Simulation summary

Crystal, Symmetry, System, Functional, Electron work function [eV]
L10 AuCu, P4/mmm, "(110)-oriented surface, 12.1 Å thick layer", RPBE, 4.2